Calculated properties

formula	case	functional	remark	shortest bond from adsorbate Ti to surface Ti [Å]	shortest bond from adsorbate C to surface Ti [Å]	shortest bond from adsorbate Cl to surface Ti [Å]	Ti-C bond length within the adsorbate [Å]	longest C-H bond length within the adsorbate [Å]	longest Ti-Cl bond length within the adsorbate [Å]
Ti(CH3)Cl3 on the Si-terminated TiSi2(111) slab (Strukturbericht C54, initial Ti adatom density 17.6 per nm²)	surface cell area 1.36 nm²	rev-vdW-DF2	the program warned about an electronic state; it may split as it lands	2.69	2.18	2.46	2.30	1.12	2.68